Computed values

crystal, case, theory, remark, EA [eV]
Sn2GeMgO4, "two-dimensional crystal, +0.8% uniaxial strain along the shortest lattice vector", HSE06@PBE, doubtful, 1.97
lead tin oxide PbSnO2, two-dimensional crystal, PBEsol, doubtful, 3.16
ordered Sn0.5Ge0.5Te, two-dimensional crystal, rev-vdW-DF2, -, 3.97
zinc oxide ZnO, two-dimensional crystal, HSE06, -, 3.01
platinum oxide PtO2, "two-dimensional crystal, +0.8% equibiaxial in-plane strain", PBEsol, -, 5.29
SbAlSe2Te, "two-dimensional crystal, keeping the SbScSe2Te lattice", r²SCAN, doubtful, 4.41
GeS, "two-dimensional crystal, -1.2% equibiaxial in-plane strain", LDA, -, 3.93
MoSe2, "sheet, -1.2% uniaxial strain in its plane, at right angles to a shortest lattice vector", PBEsol, -, 3.75
H2FeO2, "two-dimensional crystal, +1% equibiaxial in-plane strain", HSE06, -, 1.08
GaGe2SbS5, two-dimensional crystal, SCAN, doubtful, 4.44
As2Te3, sheet, r2SCAN+D3(BJ), -, 4.14
PtSSe, two-dimensional crystal, LDA+SOC, doubtful, 5.04